When a surface Ti atom (bonded to 8 Si, and to As of the adsorbate; level with the adsorbate-free surface's top heavy atom) beside intact adsorbed AsH3 on bare C54-TiSi2(001) (coverage 0.64 per nm²) is calculated with RPBE ΔSCF on r2SCAN+rVV10 geometries (remark: its lab check passed, but had no case like this; the thin slab distorts; the surface is metastable, as it has a lower form; its calibration, in a metal, may not carry over; at best metastable, as a reacted form is lower), the titanium 2p3/2 electron binding energy below the Fermi level after calibration against a single experimental peak is 453.74 eV.
We ran r2SCAN-D4//PBE0-D3(BJ) on the gas-phase reaction AgCl(PH3) → AgCl + PH3 (remark: not checked against measurements) and found that its BDE at 298 K is 147.0 kJ mol⁻¹.
When C4* (star) → CCC* + C* on NbSi₂(101̄2) (Si-terminated) (star-C4: three bare carbon atoms around a fourth) is calculated with harmonic transition-state theory on r2SCAN+rVV10//rev-vdW-DF2 (remark: the same calculation in rev-vdW-DF2 missed its lab check on barriers; the surface itself rearranges), the log10 of the forward rate coefficient in s⁻¹ at 200 °C is 3.3, the log10 of the forward rate coefficient in s⁻¹ at 300 °C is 5.0 and the log10 of the forward rate coefficient in s⁻¹ at 400 °C is 6.3.
When an ordered alloy with Sc on 1 of 4 Ga sites in GaN (P63mc) (wurtzite structure, neutral Ga3ScN4 cell of symmetry P3m1, Sc fills whole (0001) planes, in tension along [0001], other stresses relaxed) is calculated with r²SCAN (remark: on a k-mesh that may miss the band edges), the theoretical bandgap between the highest occupied and lowest unoccupied states when strained 0% in tension (zero if the guest species contributes free carriers) is 2.52 eV, the theoretical bandgap between the highest occupied and lowest unoccupied states when strained 1% in tension (zero if the guest species contributes free carriers) is 2.47 eV, the theoretical bandgap between the highest occupied and lowest unoccupied states when strained 2.5% in tension (zero if the guest species contributes free carriers) is 2.39 eV, the theoretical bandgap between the highest occupied and lowest unoccupied states when strained 5% in tension (zero if the guest species contributes free carriers) is 2.21 eV, the theoretical bandgap between the highest occupied and lowest unoccupied states when strained 7.5% in tension (zero if the guest species contributes free carriers) is 2.00 eV and the theoretical bandgap between the highest occupied and lowest unoccupied states when strained 10% in tension (zero if the guest species contributes free carriers) is 1.78 eV.